Simulation summary

At the PBEsol with the coupling to phonons level, tetragonal LaGeSi (space group I$\bar{4}$m2) shows a Sommerfeld coefficient γ of 6.47 mJ/(mol K²).
According to PBEsol with the coupling to phonons, trigonal LaCuSnH (space group P$\bar{3}$m1) has a Sommerfeld coefficient γ of 4.48 mJ/(mol K²).
At the PBEsol with the coupling to phonons level, cubic HfSb (space group P2$_{1}$3) shows a Sommerfeld coefficient γ of 2.45 mJ/(mol K²).
At the PBEsol with the coupling to phonons level, orthorhombic LuHg$_{3}$ (space group Cmcm) shows a Sommerfeld coefficient γ of 6.20 mJ/(mol K²).
At the PBEsol with the coupling to phonons level, hexagonal YbPtSn (space group P$\bar{6}$2m) shows a Sommerfeld coefficient γ of 8.59 mJ/(mol K²).
According to PBEsol with the coupling to phonons, hexagonal YTe (space group P6$_{3}$/mmc) has a Sommerfeld coefficient γ of 5.29 mJ/(mol K²).
According to PBEsol with the coupling to phonons, Y4GeS3 (space group R-3m) has a Sommerfeld coefficient γ of 7.20 mJ/(mol K²).
According to PBEsol with the coupling to phonons, C14 LuMg$_{2}$ (space group P6$_{3}$/mmc) has a Sommerfeld coefficient γ of 8.97 mJ/(mol K²).
According to PBEsol with the coupling to phonons, Au2TlBi (space group P-6m2) has a Sommerfeld coefficient γ of 5.75 mJ/(mol K²).
At the PBEsol with the coupling to phonons level, NaSrPt2H6 (space group P4/mmm) shows a Sommerfeld coefficient γ of 4.25 mJ/(mol K²).
According to PBEsol with the coupling to phonons, PdPt7 (space group Fm-3m) has a Sommerfeld coefficient γ of 55.45 mJ/(mol K²).
According to PBEsol with the coupling to phonons, trigonal Li$_{2}$Ge (space group P$\bar{3}$m1) has a Sommerfeld coefficient γ of 2.25 mJ/(mol K²).
At the PBEsol with the coupling to phonons level, hexagonal NaCa$_{3}$N (space group P6$_{3}$/mmc) shows a Sommerfeld coefficient γ of 7.28 mJ/(mol K²).
According to PBEsol with the coupling to phonons, cubic Cu$_{3}$TiSe$_{4}$ (space group P$\bar{4}$3m) has a Sommerfeld coefficient γ of 29.43 mJ/(mol K²).
According to PBEsol with the coupling to phonons, tetragonal Th$_{2}$PoTe (space group P4/mmm) has a Sommerfeld coefficient γ of 4.89 mJ/(mol K²).
At the PBEsol with the coupling to phonons level, LiBeGe (space group F-43m) shows a Sommerfeld coefficient γ of 3.63 mJ/(mol K²).
At the PBEsol with the coupling to phonons level, cubic KB$_{6}$ (space group Pm$\bar{3}$m) shows a Sommerfeld coefficient γ of 4.02 mJ/(mol K²).
According to PBEsol with the coupling to phonons, Sr3Al2Si4 (space group P-3m1) has a Sommerfeld coefficient γ of 13.66 mJ/(mol K²).
According to PBEsol with the coupling to phonons, tetragonal YPt$_{5}$P (space group P4/mmm) has a Sommerfeld coefficient γ of 4.06 mJ/(mol K²).
According to PBEsol with the coupling to phonons, cubic Li$_{3}$Cu (space group Pm$\bar{3}$m) has a Sommerfeld coefficient γ of 4.89 mJ/(mol K²).
At the PBEsol with the coupling to phonons level, cubic Li$_{2}$RhGe (space group F$\bar{4}$3m) shows a Sommerfeld coefficient γ of 5.66 mJ/(mol K²).
At the PBEsol with the coupling to phonons level, tetragonal RhCuZn$_{2}$ (space group I4/mmm) shows a Sommerfeld coefficient γ of 3.03 mJ/(mol K²).
According to PBEsol with the coupling to phonons, cubic MoReBe$_{4}$ (space group F$\bar{4}$3m) has a Sommerfeld coefficient γ of 2.76 mJ/(mol K²).
At the PBEsol with the coupling to phonons level, tetragonal YCoBN (space group P4/nmm) shows a Sommerfeld coefficient γ of 2.70 mJ/(mol K²).